With PET-OMat-S (machine-learned potential), we obtain for VTaC2 (No. 141) (+2% uniaxial strain parallel to [100]) a ΔE vs. the undeformed cell of 6.379 meV/atom and a uniaxial stress (+ tensile, − compressive) of 9.721 GPa.

Calculations on Mg2NCl (No. 166) (shear strain of +1.5% between the [11-20] and [1-100] directions) with DFT (PBEsol) yield a ΔE vs. the undeformed cell of 0.832 meV/atom and a τ_shear of 1.285 GPa.

With PET-OMat-S (machine-learned potential), we obtain for orthorhombic NaTaO3 (Pnma) (+2% uniaxial strain along [001]) a ΔE vs. the undeformed cell of 3.033 meV/atom and a uniaxial stress (+ tensile, − compressive) of 4.053 GPa.

With PET-MAD-S 1.6 (machine-learned potential), we obtain for Al2PAs (P-4m2) (-1.2% biaxial strain in the (001) plane) a ΔE vs. the undeformed cell of 2.184 meV/atom and a mean in-plane stress σ_∥ (positive = tensile) of -1.395 GPa.

Calculations on PtPdSi2 (No. 31) (uniaxial strain ∥ [010]: +3%, transverse dimensions constant) with PET-MAD-S 1.6 (machine-learned potential) yield a ΔE vs. the undeformed cell of 9.387 meV/atom and a uniaxial stress (+ tensile, − compressive) of 6.558 GPa.

Calculations on Zr3CN2 (No. 71) (+1% uniaxial strain parallel to [001]) with CHGNet 0.3.0 (machine-learned potential) yield a ΔE vs. the undeformed cell of 0.778 meV/atom and a uniaxial stress (+ tensile, − compressive) of 1.887 GPa.

Calculations on InGaAlSb3 (No. 156) (+2.25% uniaxial strain parallel to [1-100]) with PW91 yield a ΔE vs. the undeformed cell of 3.217 meV/atom and a uniaxial stress (+ tensile, − compressive) of 1.433 GPa.

Calculations on HfTiO4 (No. 12) (+2.4% biaxial strain parallel to (001)) with MACE-MPA-0 (machine-learned potential) yield a ΔE vs. the undeformed cell of 10.56 meV/atom and a mean in-plane stress σ_∥ (positive = tensile) of 5.269 GPa.

Calculations on LaScHf2O7 (No. 5) (uniaxial strain ∥ [010]: +1.6%, transverse dimensions constant) with CHGNet 0.3.0 (machine-learned potential) yield a ΔE vs. the undeformed cell of 1.361 meV/atom and a uniaxial stress (+ tensile, − compressive) of 1.689 GPa.

With rev-vdW-DF2, we obtain for PdSeS (P21/c) (-0.5% biaxial strain in the (001) plane) a ΔE vs. the undeformed cell of 0.465 meV/atom and a mean in-plane stress σ_∥ (positive = tensile) of -0.615 GPa.

With PET-OMat-S+D3(BJ) (machine-learned potential), we obtain for In2Ga6Se5S3 (No. 156) (-2.25% biaxial strain parallel to (0001)) a ΔE vs. the undeformed cell of 8.774 meV/atom and a mean in-plane stress σ_∥ (positive = tensile) of -2.648 GPa.

With MACE-MPA-0+D3(BJ) (machine-learned potential), we obtain for Zn2SnGeO6 (No. 146) (-0.75% biaxial strain parallel to (10-10)) a ΔE vs. the undeformed cell of 1.187 meV/atom and a mean in-plane stress σ_∥ (positive = tensile) of -2.405 GPa.

Calculations on In3GaN4 (No. 156) (+1.5% equibiaxial strain in (0001), other strain components zero) with DFT (PBEsol) yield a ΔE vs. the undeformed cell of 6.159 meV/atom and a mean in-plane stress σ_∥ (positive = tensile) of 4.617 GPa.

Calculations on Ag3AsSe3 (No. 161) (+1% biaxial strain parallel to (0001)) with PET-OMAD-S (machine-learned potential) yield a ΔE vs. the undeformed cell of 0.722 meV/atom and a mean in-plane stress σ_∥ (positive = tensile) of 0.548 GPa.

With MACE-MPA-0 (machine-learned potential), we obtain for VNb2TaO8 (No. 10) (-1% biaxial strain parallel to (100)) a ΔE vs. the undeformed cell of 1.381 meV/atom and a mean in-plane stress σ_∥ (positive = tensile) of -1.821 GPa.

With MACE-MPA-0 (machine-learned potential), we obtain for NiPt3Si4 (Pm) (+2.4% biaxial strain in the (001) plane) a ΔE vs. the undeformed cell of 11.75 meV/atom and a mean in-plane stress σ_∥ (positive = tensile) of 5.205 GPa.

With revPBE+D3(BJ), we obtain for CuAu-ordered GaAlN2 (P-4m2) (-1% uniaxial strain along [001]) a ΔE vs. the undeformed cell of 0.558 meV/atom and a uniaxial stress (+ tensile, − compressive) of -1.613 GPa.

With DFT (PBEsol), we obtain for AlF3 (No. 221) (+1.5% uniaxial strain parallel to [001]) a ΔE vs. the undeformed cell of 1.942 meV/atom and a uniaxial stress (+ tensile, − compressive) of 4.241 GPa.

Calculations on NbWAs2P2 (No. 8) (+1.5% uniaxial strain parallel to [001]) with PET-OMat-S (machine-learned potential) yield a ΔE vs. the undeformed cell of 2.094 meV/atom and a uniaxial stress (+ tensile, − compressive) of 3.082 GPa.

With GFN1-xTB (tight binding), we obtain for BAs (No. 194) (uniaxial strain ∥ [11-20]: +4.5%, transverse dimensions constant) a ΔE vs. the undeformed cell of 38.69 meV/atom and a uniaxial stress (+ tensile, − compressive) of 15.09 GPa.

Calculations on yavapaiite-type BaGeP2O8 (uniaxial strain ∥ [100]: -3%, transverse dimensions constant) with CHGNet 0.3.0 (machine-learned potential) yield a ΔE vs. the undeformed cell of 3.791 meV/atom and a uniaxial stress (+ tensile, − compressive) of -3.063 GPa.

With optB88-vdW, we obtain for Ba2TiSnO6 (Amm2) (+2.4% uniaxial strain along [100], other dimensions held) a ΔE vs. the undeformed cell of 5.990 meV/atom and a uniaxial stress (+ tensile, − compressive) of 5.429 GPa.

With DFT (PBE), we obtain for In4PAs3 (Pmm2) (+2.4% biaxial strain in the (001) plane) a ΔE vs. the undeformed cell of 6.766 meV/atom and a mean in-plane stress σ_∥ (positive = tensile) of 1.587 GPa.

Calculations on Fe3CoMn3 (No. 8) (+1% equibiaxial strain in (100), other strain components zero) with MACE-MPA-0 (machine-learned potential) yield a ΔE vs. the undeformed cell of 1.787 meV/atom and a mean in-plane stress σ_∥ (positive = tensile) of 2.481 GPa.

With DFT (PBE), we obtain for Ru4Ge3Si (R3) (-1% biaxial strain in the (0001) plane) a ΔE vs. the undeformed cell of 3.561 meV/atom and a mean in-plane stress σ_∥ (positive = tensile) of -3.935 GPa.

Calculations on HfZr2TiO8 (No. 21) (+1.6% uniaxial strain parallel to [001]) with DFT (r2SCAN) yield a ΔE vs. the undeformed cell of 1.433 meV/atom and a uniaxial stress (+ tensile, − compressive) of 2.154 GPa.

Calculations on W3MoSe7Te (No. 156) (+3% uniaxial strain parallel to [1-100]) with GFN1-xTB (tight binding) yield a ΔE vs. the undeformed cell of 8.276 meV/atom and a uniaxial stress (+ tensile, − compressive) of 4.454 GPa.

With r²SCAN+D3(BJ), we obtain for In2TeSe (P-6m2) (+1.5% biaxial strain in the (0001) plane) a ΔE vs. the undeformed cell of 3.222 meV/atom and a mean in-plane stress σ_∥ (positive = tensile) of 1.048 GPa.

Calculations on Ca3PSb (No. 25) (-2.25% biaxial strain parallel to (010)) with r²SCAN+D3(BJ) yield a ΔE vs. the undeformed cell of 6.506 meV/atom and a mean in-plane stress σ_∥ (positive = tensile) of -1.279 GPa.

Calculations on BaAg2O2 (No. 141) (-0.5% biaxial strain parallel to (110)) with PW91 yield a ΔE vs. the undeformed cell of 0.319 meV/atom and a mean in-plane stress σ_∥ (positive = tensile) of -0.534 GPa.

Calculations on gamma′-Fe3NiN (-1.5% uniaxial strain parallel to [110]) with MACE-MPA-0 (machine-learned potential) yield a ΔE vs. the undeformed cell of 1.849 meV/atom and a uniaxial stress (+ tensile, − compressive) of -3.789 GPa.

With PET-OMat-S (machine-learned potential), we obtain for SnSi3O8 (No. 65) (-1.6% uniaxial strain parallel to [001]) a ΔE vs. the undeformed cell of 3.516 meV/atom and a uniaxial stress (+ tensile, − compressive) of -7.843 GPa.